First-principles data

an O vacancy near the interface of SiO2 on Si(001) (model 2), 0.8 Å into the Si from interface 1 by TASK (remark: one site in one model; shallow levels aren't counted) → stable charge across the gap of Si 0.00 e